Calculated properties

formula	symmetry	case	theory	remark	result	experimental value
Nb2W2S7Te	P3m1	-	r2SCAN+D3(BJ)	-	density of states within about 0.4 eV of the Fermi energy 0.428 states/eV per atom	-
Y6TaO12	R-3	-	vdW-DF-C09	-	density of states within about 0.4 eV of the Fermi energy 0.560 states/eV per atom	-
Mn3Se4Te2	P3m1	neutral antisite Te on the Se sublattice (site 1 of 4), 36-site supercell	rVV10	-	density of states within about 0.4 eV of the Fermi energy 0.625 states/eV per atom; spin polarisation of the electronic states near the Fermi level -5.91 %; M_tot per cell 35.29 Bohr magnetons; largest local magnetic moment (spin contribution) 3.157 Bohr magnetons	-
MgRu2Ge2	I4/mmm	Mn replacing Ru, substituted fraction x = 1/10	DFT (PBEsol)	-	density of states within about 0.4 eV of the Fermi energy 0.469 states/eV per atom; spin polarisation of the electronic states near the Fermi level -17.51 %; M_tot per cell 2.358 Bohr magnetons; largest local magnetic moment (spin contribution) 2.648 Bohr magnetons	-
Nb2Cr	I4/mmm	neutral H interstitial defect, 27-site supercell	rVV10	-	density of states within about 0.4 eV of the Fermi energy 1.026 states/eV per atom	-
NbTi3O8	Pmm2	F replacing O (site 2 of 6), substituted fraction x = 1/16	DFT (PBEsol)	-	density of states within about 0.4 eV of the Fermi energy 0.589 states/eV per atom	-
BaOsO3	Pm-3m	neutral vacant Os site, 35-site supercell	DFT (PBEsol)	-	density of states within about 0.4 eV of the Fermi energy 0.581 states/eV per atom; M_tot per cell 0.001 Bohr magnetons; largest local magnetic moment (spin contribution) 0.000 Bohr magnetons	-
hexagonal Mn3Ge	P63/mmc	-	HSE06 hybrid DFT	-	density of states within about 0.4 eV of the Fermi energy 0.513 states/eV per atom; spin polarisation of the electronic states near the Fermi level -53.85 %; largest local magnetic moment (spin contribution) 4.246 Bohr magnetons	ordered moment 2.4 μB (D0_19, for Mn, 77 K, composition Mn3.4Ge)
BaCu3S3	R-3	neutral Ba self-interstitial, 28-site supercell	HSE06 hybrid DFT	-	density of states within about 0.4 eV of the Fermi energy 0.290 states/eV per atom	-
Sr3Zn8Ga3	C2/m	neutral Zn vacancy (6-fold site), 28-atom cell	WC	-	density of states within about 0.4 eV of the Fermi energy 0.414 states/eV per atom	-
La3GaO	C2/m	neutral vacant La site (15-fold site), 30-site supercell	BEEF-vdW	-	density of states within about 0.4 eV of the Fermi energy 1.008 states/eV per atom	-
B2 PdCu	Pm-3m	Si substituting for Cu, 1 in 16	DFT (PBEsol)	-	density of states within about 0.4 eV of the Fermi energy 0.642 states/eV per atom	-
Y2Ni3IrGe4	P-4m2	neutral vacant Ni site (4-fold site), 30-site supercell	DFT (PBEsol)	-	density of states within about 0.4 eV of the Fermi energy 0.479 states/eV per atom	-
Sc6P2As3Sb	C2/m	Sn replacing P, substituted fraction x = 1/6	DFT-LDA	-	density of states within about 0.4 eV of the Fermi energy 0.242 states/eV per atom	-
Mg3Y3PtPd2	P31m	neutral antisite Mg on the Pd sublattice, 54-site supercell	MS1	-	density of states within about 0.4 eV of the Fermi energy 0.711 states/eV per atom	-
Sc3GeS2	P-3m1	Ta replacing Sc (next to 6 S), x_Ta = 3.7%	DFT (PBEsol)	-	density of states within about 0.4 eV of the Fermi energy 0.477 states/eV per atom	-
Ti2CrTa3C6	P-1	-	r2SCAN meta-GGA	-	density of states within about 0.4 eV of the Fermi energy 0.266 states/eV per atom; spin polarisation of the electronic states near the Fermi level 2.11 %; largest local magnetic moment (spin contribution) 2.299 Bohr magnetons	-
Ba2TiRuO6	I4/mmm	neutral O self-interstitial, 30-site supercell	rev-vdW-DF2	-	density of states within about 0.4 eV of the Fermi energy 0.296 states/eV per atom; spin polarisation of the electronic states near the Fermi level -42.60 %; M_tot per cell 6.108 Bohr magnetons; largest local magnetic moment (spin contribution) 1.457 Bohr magnetons	-
Pd2NiZn	Fm-3m	Ag replacing Pd, substituted fraction x = 1/16	DFT (PBEsol)	-	density of states within about 0.4 eV of the Fermi energy 1.261 states/eV per atom; spin polarisation of the electronic states near the Fermi level -36.18 %; M_tot per cell 3.448 Bohr magnetons; largest local magnetic moment (spin contribution) 0.400 Bohr magnetons	-
SrMg4Ge3	P4/mmm	-	OFR2	-	density of states within about 0.4 eV of the Fermi energy 0.161 states/eV per atom	-
MnPd14Ag	P4/mmm	neutral vacant Pd site (site 1 of 5), 32-site supercell	DFT (PBEsol)	-	density of states within about 0.4 eV of the Fermi energy 1.334 states/eV per atom; spin polarisation of the electronic states near the Fermi level 5.05 %; M_tot per cell 10.52 Bohr magnetons; largest local magnetic moment (spin contribution) 3.964 Bohr magnetons	-
MgPdNiIn	F-43m	Cu replacing Pd, x_Cu = 12.5%	WC	-	density of states within about 0.4 eV of the Fermi energy 0.492 states/eV per atom	-
Ca2MgPt4Ge3	C222	Au replacing Pt (site 2 of 3), substituted fraction x = 1/12	DFT (PBEsol)	doubtful: the cells may differ in a second way, such as a distortion that only some of them made, so their differences needn't come from the stated change	density of states within about 0.4 eV of the Fermi energy 0.506 states/eV per atom	-
RhPd4Cu5	P4/mmm	neutral antisite Cu on the Pd sublattice (site 1 of 2), 40-site supercell	DFT (PBEsol)	-	density of states within about 0.4 eV of the Fermi energy 1.037 states/eV per atom; spin polarisation of the electronic states near the Fermi level -9.55 %; M_tot per cell 4.107 Bohr magnetons; largest local magnetic moment (spin contribution) 0.665 Bohr magnetons	-
Hf3Co3Ga	Cmcm	Sn substituting for Ga, 1 in 6	BEEF-vdW	-	density of states within about 0.4 eV of the Fermi energy 0.839 states/eV per atom	-
MgLa2Ge2	P4/mbm	neutral vacant Ge site, 30-site supercell	r2SCAN+SOC	-	density of states within about 0.4 eV of the Fermi energy 0.412 states/eV per atom	-
Ti6CoGa2	P-62m	Mn replacing Ti (14-fold site), x_Mn = 5.56%	r2SCAN+rVV10	-	density of states within about 0.4 eV of the Fermi energy 0.989 states/eV per atom; spin polarisation of the electronic states near the Fermi level 4.64 %; M_tot per cell 0.162 Bohr magnetons; largest local magnetic moment (spin contribution) 3.597 Bohr magnetons	-
Hf2Nb2TiC5	R3m	Ta replacing Ti, substituted fraction x = 1/4	HSE06 hybrid DFT	-	density of states within about 0.4 eV of the Fermi energy 0.231 states/eV per atom	-
Ag3Mn3VSe8	R-3m	-	r2SCAN+rVV10	-	density of states within about 0.4 eV of the Fermi energy 0.377 states/eV per atom; spin polarisation of the electronic states near the Fermi level 90.98 %; largest local magnetic moment (spin contribution) 4.039 Bohr magnetons	-
TiNi2Si3	I4/mmm	Pd replacing Ni (5-fold site), substituted fraction x = 1/16	TM	-	density of states within about 0.4 eV of the Fermi energy 0.454 states/eV per atom	-
Ta4Pd	P-1	-	DFT (PBEsol)	-	density of states within about 0.4 eV of the Fermi energy 0.850 states/eV per atom; VRH shear modulus G 67.63 GPa; VRH Young's modulus 183.4 GPa; Poisson's ratio (Voigt–Reuss–Hill average) 0.355; polycrystalline longitudinal sound velocity 4.325 km/s; polycrystalline shear wave velocity 2.048 km/s	-
CaIrO3	Cmcm	Sb substituting for Ir, 1 in 6	optB88-vdW	-	density of states within about 0.4 eV of the Fermi energy 0.436 states/eV per atom	-